DFT results

formula	symmetry	system	theory	remark	result
In2O3 (amorphous)	-	In atom (neighbours O at 2.00, 2.05, 2.07 and 2.19 Å; nearest metal In at 3.13 Å; 2.56 Å from the defect) at an O vacancy (charge +2; the missing O was bonded to 4 In; nearest metals In at 2.2 Å, In at 2.6 Å, In at 2.7 Å, In at 2.8 Å and In at 3.6 Å)	LAK on r2SCAN geometries	such values missed their lab check, which had only other elements; a learned potential made the glass; includes a lasting rearrangement of the glass	¹¹⁵In quadrupolar coupling constant C_Q 282 MHz; electric field gradient asymmetry parameter 0.65
the aqueous cleavage of the Si-O bond of Si-OH at a bridgehead of the cage Si(OSiH2O)3SiH (a cluster model of SiO2) by water	-	3 further explicit waters, in pure water, associative path	LC-ωPBE-D3(BJ)/SMD//B3LYP-D4	this method missed its lab check; in ωB97M-V/SMD it lies below a neighboring minimum, so is no barrier from that side	first transition-state free energy referenced to the reactants at infinite separation (silicon–oxygen bond formation, 25 °C) 48.7 kJ mol⁻¹; ΔG(separated reactants → TS2) at 25 °C with 2 H transfers in TS2 80.3 kJ mol⁻¹; Gibbs free energy of TS3 (2 H transfers) relative to the separated reactants at 25 °C 80.6 kJ mol⁻¹
hydroxylated monoclinic HfO2(-111), with 2.3 terminal OH and 2.3 bridging OH per nm²	-	band of the symmetric Mo-O stretch of O bonded to Hf and Mo (one mode per cell) at the reacting site after the step O-MoO2Cl* + H2O → O-MoO2(OH)* + HCl (earlier: MoO2Cl2 binds at O-H and loses Cl as HCl), 1.3 nm² cell	r2SCAN+rVV10	such values missed their lab check in r2SCAN+rVV10; the product may have lower forms	harmonic frequency 879 cm⁻¹; harmonic vibrational frequency upon H-to-D isotopic substitution 879 cm⁻¹
α-alumina	-	Mg–Ge complex (Mg_Al–Ge_Al), charge +1, spin 1/2, about C1 symmetry, nucleus: O with 3 Al at 1.85 to 2.22 Å and 1 Mg at 2.01 Å, with the most spin	r2SCAN on HSE06 geometries	HSE06, which gave the structure, may spread the hole too far	oxygen-17 quadrupole coupling constant (QCC) -9.62 MHz; ∫(ρ↑ − ρ↓) dV over the atom's Voronoi cell 0.538 electrons
diamond cubic Si	Fd-3m	Se on Si's site next to Te on Si's site, charge +1, spin 1/2, about C3v symmetry, nucleus: Si with 4 Si at 2.35 to 2.36 Å, 3.87 Å from the atom with the most spin, mean of 3 alike	PBEsol on HSE06 geometries	probably depends on the cell's size; sensitive to the k-mesh; the isotropic part lacks core polarization	isotropic hyperfine constant a(²⁹Si) -11.9 MHz; anisotropic ²⁹Si hyperfine constant b (A∥ = a + 2b) -0.51 MHz
MgZnSe2	P-4m2, No. 115	Re dopant on a Mg site (Re_Mg), an ordered alloy	r2SCAN+rVV10 with HSE06 band edges	such peaks were too low in GaN	luminescence peak if a centre of charge +2 captures an electron radiatively 1.73 eV
hexagonal lanthanum oxide	P-3m1, No. 164	O–Ge complex (O_i–Ge_La), charge +2, spin 1/2, about C1 symmetry, nucleus: O with 4 La at 2.35 to 2.41 Å and 1 O at 2.57 Å, 2.57 Å from the atom with the most spin	PBEsol on HSE06 geometries	-	¹⁷O A_iso -6.14 MHz; A_dip(¹⁷O) (A∥ = A_iso + 2A_dip) -10.6 MHz; ∫(ρ↑ − ρ↓) dV over the atom's Voronoi cell 0.068 electrons
amorphous HfO2 film on amorphous InGaZnO4	-	Ga atom (bonded to 5 O at 1.85 to 2.09 Å; 2.2 Å from the defect's centre; 3.2 Å into the amorphous InGaZnO4 from the interface) at interstitial H (charge +1; 1.0 Å into the amorphous InGaZnO4 from the interface) in a stack	HSE06 ΔSCF	atoms' shifts narrowly missed their lab check; one small model of the interface	ΔBE(Ga 2p) vs. the interior mean of defect-free amorphous InGaZnO4 0.12 eV
4H-silicon carbide	P63mc, No. 186	Ti–Sc complex (Ti_Si–Sc_Si), 4H polytype, charge 0, spin 1/2, on the quasi-cubic site of Si and the quasi-cubic site of Si, about C1 symmetry, nucleus: Ti with 4 C at 1.93 to 2.02 Å, part of the defect, 5.13 Å from the atom with the most spin	DD-PBE0 on HSE06 geometries	-	∫(ρ↑ − ρ↓) dV over the atom's Voronoi cell -0.003 electrons
wurtzite ZnO	P63mc	Ag on Zn's site next to F on O's site, charge 0, atom: Ag with 3 O at 2.23 Å and 1 F at 2.55 Å, part of the defect	HSE06 ΔSCF on r2SCAN geometries	such values missed their lab check, which had only other elements	Ag 3d binding energy minus that of silver substituting for zinc in charge state -1 0.85 eV
Ru(0001) fully covered with fcc-site H	-	C atom (in a molecule with no bond to the surface; bonded to 2 H, N and C; one of 2 alike) of intact adsorbed trimethyl(pyrrolidino)silane, coverage 0.99 per nm²	PBEsol ΔSCF on r2SCAN+rVV10 geometries	not checked against measurements; the hole is probably overscreened in this small cell	core-level C 1s binding-energy shift (relative to C bonded to 2 H, N and C in gaseous SiMe3(NC4H8), after adding the adsorbate-free surface's work function) -1.02 eV
wurtzite AlN	P63mc	Na on Al's site, net spin 2 μB at charge 0 and 1 μB at charge -1, in a metastable form at charge -1	HISS + one-dimensional multiphonon theory with HSE06 coupling	from an extrapolated curve; other routes probably dominate; such values missed their lab check badly, and real capture can be far faster	direct MPE hole capture cross section at 300 K (initial charge -1) 8.7e-18 cm²